chalcopyrite CuGaTe₂ by optB88-vdW -> calculated band gap 0.35 eV; vs measured: band gap 1.24 eV (300 K, p-type)
C₆H₁₀Se₆ (space group C2, #5), at p = 6 GPa by r2SCAN+D3(BJ) -> hole mass (harmonic mean over directions) 2.290 m_e
SrCuTeO₆ (space group P-31m, #162) by SevenNet-l3i5 (machine-learned potential) -> transverse speed of sound in a polycrystal 2.064 km/s, elastic Debye temperature 283.4 K
Pb₄TiRuO₈ (space group Cmmm, #65) by PBEsol -> energy of formation -1.51 eV/atom
ordered GaP₀.₅As₀.₅ (space group Cm, #8) by r²SCAN -> lattice constant a 13.03 Å, lattice constant b 3.930 Å, lattice constant c 6.807 Å, density 4.748 g/cm³, mean distance to the nearest neighbour 2.384 Å, β of the conventional cell 100.0 °
Ca₅Ga₂As₄ (space group Cmce, #64) by r²SCAN -> density 3.280 g/cm³, mean distance to the nearest neighbour 2.699 Å, lattice constant a 5.748 Å, lattice constant b 13.43 Å, lattice constant c 16.77 Å, mean distance from the As site to its first shell of neighbours 2.570 Å
Ni₄CuSn (space group C2/m, #12) by SevenNet-0 (machine-learned potential) -> shear modulus (Hill average) 46.76 GPa, Young's modulus (Hill average) 128.7 GPa, Poisson's ratio (Hill average) 0.376, longitudinal speed of sound in a polycrystal 5.029 km/s, transverse speed of sound in a polycrystal 2.240 km/s, elastic Debye temperature 325.2 K
Cr₃B₂ (space group P4/mbm, #127) by PBEsol -> lattice constant a 5.523 Å, lattice constant c 2.849 Å, density 6.787 g/cm³, mean distance to the nearest neighbour 2.035 Å; vs measured: Cr3B2 (phase not stated): density 6.1 g/cm³